MACE-MPA-0 (machine-learned potential) run on Cd2ZnTe3 [Cmc21, #36] (remark: without LO-TO splitting) finished: highest-frequency Γ mode without LO–TO splitting = 167 cm⁻¹
PET-MAD-S 1.6 (machine-learned potential) run on Zr5C2N3 [C2/m, #12] (remark: without LO-TO splitting) finished: highest-frequency Γ mode without LO–TO splitting = 554 cm⁻¹